DFT results

Within ωB97M-V/SMD//B3LYP-D4 with 12 explicit outer waters, the aqueous equilibrium [Ru(NH3)5(H2O)]²⁺ ⇌ [Ru(NH3)5(OH)]⁺ + H⁺ (remark: this method missed its lab check; the method's mean absolute error on like measurements is 1.6 log units) is found to have a pKa at 25 °C of 9.6 and a standard Gibbs energy of reaction at 25 °C of 54.9 kJ/mol. A Si atom (bonded to 4 O at 1.61 to 1.62 Å; 6.4 Å into the amorphous SiO2 from the interface) in a stack of β-Ga₂O₃(001) capped with amorphous SiO₂ was studied in PBEsol ΔSCF on HSE06 geometries (remark: atoms' shifts narrowly missed their lab check; one small model of the interface; the frozen core made Si's shifts 12% too large in test molecules), where its core-level Si 2p binding-energy shift (relative to the mean line inside the amorphous SiO2) equals -0.10 eV, its initial-state part of the Si 2p shift (relative to the mean line inside the amorphous SiO2) equals -0.13 eV and its final-state (screening) part of the Si 2p shift (relative to the mean line inside the amorphous SiO2) equals 0.03 eV. the reaction SiClN(CH3)2* → SiN(CH3)2* + Cl* on Mo/Si-terminated tetragonal MoSi2(110) was studied in RPBE//rev-vdW-DF2 (remark: not checked against measurements), where its reaction energy (each species adsorbed separately) equals 0.09 eV. Within r²SCAN with half a core hole, an O atom (neighbours Ga at 1.83 Å (which has 4 O), Ga at 1.84 Å (4 O), Zn at 1.99 Å (4 O)) in amorphous InGaZnO4 of low density (4.75 g/cm³) (defect-free, quenched sample 1, 1 eV broadening, energy scale calibrated to ZnO's measured peak) (remark: such values missed their lab check; a learned potential made the glass) is found to have an onset of the O K-edge absorption (where the cross-section reaches 0.25 Mb) of 532.68 eV, a centroid of the O K-edge absorption (over 528 to 548 eV) of 539.18 eV and a peak energy of the O K-edge absorption (the only peak) of 536.7 eV.